## monoclinic GeMoO4 (C2/m)
r²SCAN+U results
formation energy from the elements: -1.9 eV atom⁻¹

## hexagonal HgCa2N (P63/mmc)
DFT-r2SCAN results
formation energy from the elements: -0.8 eV atom⁻¹